Computed values

Q: What does r2SCAN + Boltzmann transport with a constant relaxation time give for PRuSc (space group P-62m, no. 189) (relaxed using the r2SCAN functional) (remark: this method missed its lab check on Hall coefficients for a constant mean free path; so anisotropic that a polycrystal's value can lie far from the mean)?
A: The ordinary RH (B ∥ a, B → 0, 295 K) is 0.017 ×10⁻¹⁰ m³/C, the RH (ordinary, B → 0, B ∥ c, T = 295 K, negative if electron-like) is 40.5 ×10⁻¹⁰ m³/C and the orientationally averaged weak-field ordinary Hall coefficient at 295 K is 13.5 ×10⁻¹⁰ m³/C.

Task: estimate the r2SCAN + Boltzmann transport with a constant mean free path result for CaH3Ni (space group Pm-3m, no. 221) (relaxed using the r2SCAN functional) (remark: this method missed its lab check).
Answer: ordinary Hall coefficient R0 in the weak-field limit at 295 K (negative for electron-like carriers) 1.57 ×10⁻¹⁰ m³/C

Task: estimate the PBEsol + Boltzmann transport with a constant relaxation time result for MoPZr (space group P-62m, no. 189) (relaxed using the r2SCAN functional) (remark: the same calculation in r2SCAN missed its lab check on Hall coefficients for a constant mean free path; the mean Hall coefficient's sign depends on the scattering that is assumed; so anisotropic that a polycrystal's value can lie far from the mean).
Answer: ordinary RH (B ∥ a, B → 0, 295 K) 2.72 ×10⁻¹⁰ m³/C, RH (ordinary, B → 0, B ∥ c, T = 295 K, negative if electron-like) -1.72 ×10⁻¹⁰ m³/C and orientationally averaged weak-field ordinary Hall coefficient at 295 K 1.24 ×10⁻¹⁰ m³/C

Task: estimate the HSE06 + Boltzmann transport with a constant mean free path result for Cu2PTi (space group I41/amd, no. 141) (relaxed using the r2SCAN functional) (remark: the same calculation in r2SCAN missed its lab check; the mean Hall coefficient's sign depends on the scattering that is assumed).
Answer: ordinary RH (B ∥ a, B → 0, 295 K) -0.275 ×10⁻¹⁰ m³/C, RH (ordinary, B → 0, B ∥ c, T = 295 K, negative if electron-like) -3.19 ×10⁻¹⁰ m³/C and orientationally averaged weak-field ordinary Hall coefficient at 295 K -1.25 ×10⁻¹⁰ m³/C

Task: estimate the r2SCAN with spin–orbit coupling + Boltzmann transport with a constant mean free path result for L12 Ni3Sn (space group Pm-3m) (r2SCAN structure) (remark: the same calculation in r2SCAN missed its lab check; the mean Hall coefficient's sign depends on the scattering that is assumed).
Answer: ordinary Hall coefficient R0 in the weak-field limit at 295 K (negative for electron-like carriers) 5.28 ×10⁻¹⁰ m³/C

Task: estimate the r2SCAN with spin–orbit coupling + Boltzmann transport with a constant relaxation time result for AlPPt5 (space group P4/mmm, no. 123) (relaxed using the r2SCAN functional) (remark: the same calculation in r2SCAN missed its lab check on Hall coefficients for a constant mean free path; a component's sign depends on the scattering that is assumed).
Answer: ordinary RH (B ∥ a, B → 0, 295 K) 13.3 ×10⁻¹⁰ m³/C, RH (ordinary, B → 0, B ∥ c, T = 295 K, negative if electron-like) 0.386 ×10⁻¹⁰ m³/C and orientationally averaged weak-field ordinary Hall coefficient at 295 K 9.01 ×10⁻¹⁰ m³/C

Task: estimate the r2SCAN + Boltzmann transport with a constant relaxation time result for HfLa3Sb5 (space group P63/mcm, no. 193) (relaxed using the r2SCAN functional) (remark: this method missed its lab check on Hall coefficients for a constant mean free path; without dispersion, so weakly bound layers or chains may lie too far apart; may not be converged; so anisotropic that a polycrystal's value can lie far from the mean).
Answer: ordinary RH (B ∥ a, B → 0, 295 K) 9.69 ×10⁻¹⁰ m³/C, RH (ordinary, B → 0, B ∥ c, T = 295 K, negative if electron-like) 6.25 ×10⁻¹⁰ m³/C and orientationally averaged weak-field ordinary Hall coefficient at 295 K 8.54 ×10⁻¹⁰ m³/C

Task: estimate the HSE06 + Boltzmann transport with a constant mean free path result for Li2Si (space group R-3m, no. 166) (relaxed using the r2SCAN functional) (remark: the same calculation in r2SCAN missed its lab check; so anisotropic that a polycrystal's value can lie far from the mean).
Answer: ordinary RH (B ∥ a, B → 0, 295 K) -4.07 ×10⁻¹⁰ m³/C, RH (ordinary, B → 0, B ∥ c, T = 295 K, negative if electron-like) -1.97 ×10⁻¹⁰ m³/C and orientationally averaged weak-field ordinary Hall coefficient at 295 K -3.37 ×10⁻¹⁰ m³/C

Task: estimate the HSE06 + Boltzmann transport with a constant relaxation time result for IrTe2 (space group C2, no. 5) (r²SCAN geometry, b < a < c setting) (remark: the same calculation in r2SCAN missed its lab check on Hall coefficients for a constant mean free path; without dispersion, so weakly bound layers or chains may lie too far apart; the mean Hall coefficient's sign depends on the scattering that is assumed; so anisotropic that a polycrystal's value can lie far from the mean).
Answer: orientationally averaged weak-field ordinary Hall coefficient at 295 K -6.00 ×10⁻¹⁰ m³/C

Task: estimate the LAK + Boltzmann transport with a constant mean free path result for anti-CdI2-type CTa2 (relaxed using the r2SCAN functional) (remark: the same calculation in r2SCAN missed its lab check).
Answer: ordinary RH (B ∥ a, B → 0, 295 K) -13.2 ×10⁻¹⁰ m³/C, RH (ordinary, B → 0, B ∥ c, T = 295 K, negative if electron-like) -10.4 ×10⁻¹⁰ m³/C and orientationally averaged weak-field ordinary Hall coefficient at 295 K -12.3 ×10⁻¹⁰ m³/C

Q: What does r2SCAN + Boltzmann transport with a constant mean free path give for CdLi2Pb (space group F-43m, no. 216) (relaxed using the r2SCAN functional) (remark: this method missed its lab check; the lattice has imaginary phonons at 295 K in one or more functionals; the bands' parts of the mean Hall coefficient nearly cancel, so unequal scattering could change even its sign)?
A: The ordinary Hall coefficient R0 in the weak-field limit at 295 K (negative for electron-like carriers) is -13.7 ×10⁻¹⁰ m³/C.

Q: What does HSE06 + Boltzmann transport with a constant mean free path give for Chevrel-phase Mo3S4 (relaxed using the r2SCAN functional) (remark: the same calculation in r2SCAN missed its lab check; the mean Hall coefficient's sign depends on the scattering that is assumed)?
A: The ordinary RH (B ∥ a, B → 0, 295 K) is -7.52 ×10⁻¹⁰ m³/C, the RH (ordinary, B → 0, B ∥ c, T = 295 K, negative if electron-like) is -8.08 ×10⁻¹⁰ m³/C and the orientationally averaged weak-field ordinary Hall coefficient at 295 K is -7.71 ×10⁻¹⁰ m³/C.